* GaIn$_6$P$_4$As$_3$ (R3m, #160): r2SCAN (remark: without LO-TO splitting) highest optical phonon frequency at Γ 333 cm⁻¹
* NbOsAs (F-43m): r2SCAN density 11.09 g/cm³, ⟨d$_{NN}$⟩ 2.592 angstrom, lattice parameter a 5.986 angstrom, average of the 4 shortest interatomic distances from the As site 2.592 angstrom
* Nb$_2$Zr$_3$MoN$_6$ (P$\bar{6}$m2, #187): SCAN+rVV10 ΔE$_f$ -1.47 eV atom⁻¹
* AlAs (P42/mnm): HSE06 computed direct band gap 2.306 eV [expt.: AlAs (F-43m): smallest direct gap = 3.0 eV (approximate)]